a Si vacancy with added 2 H near the interface of SiO2 on the polar faces of 4H-SiC, 3.2 Å into the 4H-SiC from interface 1, the Si face, (0001), of 4H-SiC against SiO2 by HSE06 (remark: one site in one model; a broken-symmetry spin state) => total spin moment in charge state 0 0.00 μ_B, Hirshfeld spin population of the most spin-polarized atom, C, charge state 0 -0.56 μ_B